formula & symmetry & functional & shear modulus of elasticity [GPa] & Young's modulus of elasticity [GPa] & Poisson's coefficient ν & density [g/cc] & bulk modulus under hydrostatic loading [GPa] & universal anisotropy index A^U \\
\hline
Ca3F2O12Ta4 & R-3m & r²SCAN & 97.5 & 239 & 0.22 & 6.30 & 144 & 0.07 \\